1. free-standing (010) slab of polar orthorhombic (Pca21) Hf$_{0.5}$Zr$_{0.5}$O$_{2}$ with 3 cation layers, polar axis: c, ordering: alternate Hf and Zr planes, adsorbates: none: r2SCAN+rVV10 (remark: not checked against measurements; it may have no barrier to the lower form; only metastable) size of the in-plane polar shift between the cation and anion sublattices in the middle of the film 0.231 Å, mid-film cation–anion polar displacement (out-of-plane magnitude) 0.016 Å